| compound | space group | method | remark | result |
|---|---|---|---|---|
| CaS₂O₆ | R3, rhombohedral | r²SCAN+rVV10 | - | 11 component of the elastic stiffness tensor in Voigt notation 39.9 GPa; 12 component of the elastic stiffness tensor in Voigt notation 20.1 GPa; 13 component of the elastic stiffness tensor in Voigt notation -1.6 GPa; 33 component of the elastic stiffness tensor in Voigt notation 20.8 GPa; 44 component of the elastic stiffness tensor in Voigt notation 2.2 GPa; 14 component of the elastic stiffness tensor in Voigt notation -1.5 GPa |
| calcium copper oxide (CaCu₂O₄) | I4₁/amd, tetragonal | DFT-r2SCAN | elastically unstable | 11 component of the elastic stiffness tensor in Voigt notation 159 GPa; 12 component of the elastic stiffness tensor in Voigt notation 8.5 GPa; 13 component of the elastic stiffness tensor in Voigt notation 15.0 GPa; 33 component of the elastic stiffness tensor in Voigt notation 46.1 GPa; 44 component of the elastic stiffness tensor in Voigt notation -0.1 GPa; 66 component of the elastic stiffness tensor in Voigt notation -26.6 GPa |
| intermetallic SrCu₄Zn₄ | I4/m, tetragonal | DFT-r2SCAN | elastically unstable | 16 component of the elastic stiffness tensor in Voigt notation -4.4 GPa |
| intermetallic Sr₂CaPd₄Ga₃ | P4̄m2, tetragonal | DFT-r2SCAN | - | 11 component of the elastic stiffness tensor in Voigt notation 89.6 GPa; 12 component of the elastic stiffness tensor in Voigt notation 50.8 GPa; 13 component of the elastic stiffness tensor in Voigt notation 64.8 GPa; 33 component of the elastic stiffness tensor in Voigt notation 93.2 GPa; 44 component of the elastic stiffness tensor in Voigt notation 20.5 GPa; 66 component of the elastic stiffness tensor in Voigt notation 22.8 GPa |
| intermetallic WAl | P4/nmm, tetragonal | DFT-r2SCAN | - | 11 component of the elastic stiffness tensor in Voigt notation 328 GPa; 12 component of the elastic stiffness tensor in Voigt notation 137 GPa; 13 component of the elastic stiffness tensor in Voigt notation 137 GPa; 33 component of the elastic stiffness tensor in Voigt notation 316 GPa; 44 component of the elastic stiffness tensor in Voigt notation 153 GPa; 66 component of the elastic stiffness tensor in Voigt notation 144 GPa |
| ordered LaAs₀.₈P₀.₂ | Immm, orthorhombic | r²SCAN+rVV10 | - | 11 component of the elastic stiffness tensor in Voigt notation 130 GPa; 12 component of the elastic stiffness tensor in Voigt notation 25.4 GPa; 13 component of the elastic stiffness tensor in Voigt notation 63.1 GPa; 22 component of the elastic stiffness tensor in Voigt notation 169 GPa; 23 component of the elastic stiffness tensor in Voigt notation 25.4 GPa; 33 component of the elastic stiffness tensor in Voigt notation 130 GPa |
| SrTi3Bi4 | Fmmm | r²SCAN+rVV10 | - | 11 component of the elastic stiffness tensor in Voigt notation 129 GPa; 12 component of the elastic stiffness tensor in Voigt notation 29.3 GPa; 13 component of the elastic stiffness tensor in Voigt notation 28.0 GPa; 22 component of the elastic stiffness tensor in Voigt notation 128 GPa; 23 component of the elastic stiffness tensor in Voigt notation 37.0 GPa; 33 component of the elastic stiffness tensor in Voigt notation 98.2 GPa |
| Sc2AuSi2 | C2/m | DFT-r2SCAN | - | 46 component of the elastic stiffness tensor in Voigt notation 9.7 GPa |